Calculated properties

We ran r2SCAN+rVV10 on tetragonal SrTiO3(001) with a SrO top layer, originally bare, after O-to-F substitution of 9.9 O per nm² at 2 F per replaced O (1.21 nm² cell) (remark: a rebuilt layer, which a real surface needn't reach; from a provisional projection) and found that its mean ICOHP of the intact Ti–O back bonds before modification, for surface Ti bonded to 2 F of the added atoms is -4.42 eV and its mean ICOHP of the intact Ti–O back bonds after modification, for surface Ti bonded to 2 added F is -5.18 eV.

When α-MoO3(010) (initially bare) after replacement of 0.8 O/nm² with 2 Cl per O (1.29 nm² cell) is calculated with r2SCAN+rVV10 (remark: a rebuilt layer, which a real surface needn't reach; from a provisional projection; the slab may be too thin), the mean ICOHP of the intact Mo–O back bonds before modification, for surface Mo bonded to 1 Cl of the added atoms is -5.64 eV and the mean ICOHP of the intact Mo–O back bonds after modification, for surface Mo bonded to 1 added Cl is -6.17 eV.